ωB97M-V//ωB97X-D3(BJ) run on pre-reaction complex of the gas-phase oxygen-atom transfer Mo(CH2CHCHCH2)2 + N2O → MoO(CH2CHCHCH2)2 + N2, spin multiplicity 3 (remark: not checked against measurements) finished: 298 K enthalpy referenced to the isolated reactants = -37.1 kJ mol⁻¹
PBEsol (partly with r2SCAN force constants) + T-matrix and Boltzmann transport run on wurtzite AlN [P63mc], Ni on Al's site, charge -1, 2 unpaired electrons, no free-carrier scattering, 1e20 defects/cm³ (remark: the same calculation in r2SCAN missed its lab check on dopants that give free carriers; leaves out scattering by the defect's spin or reorientation; from a small supercell, whose images affect the defect strongly; sensitive to a small gap between the defect's levels) finished: mean rate of pure mass-difference scattering of phonons by defects at 2 THz = 0.21 ns⁻¹, mean rate of pure mass-difference scattering of phonons by defects at 3 THz = 1.3 ns⁻¹, mean rate of pure mass-difference scattering of phonons by defects at 4 THz = 6.0 ns⁻¹, mean rate of pure mass-difference scattering of phonons by defects at 6 THz = 86 ns⁻¹, mean rate of pure mass-difference scattering of phonons by defects at 8 THz = 50 ns⁻¹, mean rate of pure mass-difference scattering of phonons by defects at 12 THz = 40 ns⁻¹
r2SCAN on HSE06 geometries run on monoclinic hafnium oxide [P2_1/c], La-N pair (La_{Hf}–N_{O}), charge -1, spin 1/2, on the O site with 4 Hf at a mean 2.20 Å, about C1 symmetry, nucleus: O with 3 Hf at 2.05 to 2.15 Å, 2.79 Å from the atom with the most spin (remark: this charge is never the stable one; in a test radical the isotropic part was over 25% off the all-electron value) finished: isotropic hyperfine interaction with the oxygen-17 nucleus = -10.3 MHz, electron–nuclear dipolar coupling constant T for ¹⁷O (A∥ = A_iso + 2T) = -6.17 MHz
optB88-vdW//rev-vdW-DF2 run on CH2OH adsorbed on Mo(110) precovered with 1.8 CH2CHCHCH2 per nm², 1.12 nm² cell (remark: the same calculation in rev-vdW-DF2 missed its lab check on clean surfaces; the layer has a lower arrangement that the search missed) finished: formation energy relative to CH4(g), H2O(g) and H2(g) = 0.53 eV, adsorption energy penalty vs. the clean surface (positive = weaker binding) = 0.05 eV
DFT (r2SCAN) run on beta-Ga2O3 [C2/m], Fe on Ga's site next to interstitial H, in its lowest form at each charge (remark: not checked against measurements) finished: donor level (+1/0) above E_v = 2.54 eV, d(E_T − E_V)/dp, +1/0 level = 10 meV/GPa, pressure coefficient of the (+1/0) transition level relative to the conduction band, as depth below the CBM = 35 meV/GPa
harmonic transition-state theory on RPBE//rev-vdW-DF2 run on SiBr2Cl(ads) → SiBrCl(ads) + Br(ads) on C54-TiSi2(131) (Si/Ti termination, a < b < c) (remark: the saddle is mainly another motion than the bond's breaking; further bonds break past the saddle) finished: log10 k_f(200 °C) in s⁻¹ = 7.7, log10 k_f(300 °C) in s⁻¹ = 8.5, log10 k_f(400 °C) in s⁻¹ = 9.0, log₁₀(k_−1/s⁻¹), reverse step, per site with θ = 1 for each reacting adsorbate, T = 300 °C = -1.5
PBEsol ΔSCF on r2SCAN+rVV10 geometries run on chlorinated rutile TiO2(110), with 2.6 terminal Cl and 2.6 bridging Cl per nm², surface Ti atom (bonded to 5 O, and to O of the adsorbate; 2.5 Å below the adsorbate-free surface's top heavy atom) beside intact adsorbed EtOH, adsorbate coverage of 0.87 per nm² (remark: its lab check passed, but had no case like this; its calibration, in a metal, may not carry over; less sure, as electrons probably drifted into a level that the hole pulls down; less sure for a transition metal in a compound) finished: E_B(Ti 2p3/2) (adsorbate-free surface E_vac = 0, calibrated to one experimental line) = 463.89 eV
transition-state theory on PBEsol run on isolated Zn(ads) at step B (triangular microfacet) of Ru(0001) (remark: the same calculation in r2SCAN+rVV10 missed its lab check on barriers; only a scale, as the barrier is under 3 kT) finished: terrace hopping rate per path at 250 °C = 1.8e+11 s⁻¹, terrace hopping rate per path at 400 °C = 3e+11 s⁻¹